{"formula": "amorphous Ga-Zn oxide (Ga:Zn = 5:1)", "case": "Ga atom (bonded to 4 O; to 5 O without the defect; 2.38 Å from the defect) at an O vacancy (charge +2; the missing O was bonded to 4 Ga; nearest metals Ga at 2.0 Å, Ga at 2.1 Å, Ga at 2.3 Å, Ga at 2.4 Å and Ga at 3.6 Å)", "xc": "r2SCAN", "remark": "not checked against measurements; a learned potential made the glass; without the cell's charged background, about 0.2 eV higher per unit of positive charge; with the core hole its sign may differ", "initial-state Ga 1s binding-energy shift (relative to its element's mean in the defect-free film) [eV]": 0.46, "initial-state Ga 1s binding-energy shift (relative to the same atom without the defect) [eV]": 0.27}
{"formula": "wurtzite AlN", "sg": "P63mc", "case": "Re on Al's site, net spin 1 μB at charge -1 and 0 μB at charge -2, in a metastable form at charge -1", "xc": "DD-r²SCAN", "remark": "a lower electronic state was found; such values missed their lab check", "relaxation energy (charge -1, from the geometry of charge -2) [eV]": 0.96, "Huang Rhys factor (charge -1, from the geometry of charge -2)": 35, "effective phonon energy (charge -1, along the -1/-2 configuration coordinate) [meV]": 23, "relaxation energy (charge -2, from the geometry of charge -1) [eV]": 1.02, "Huang Rhys factor (charge -2, from the geometry of charge -1)": 35, "effective phonon energy (charge -2, along the -1/-2 configuration coordinate) [meV]": 25}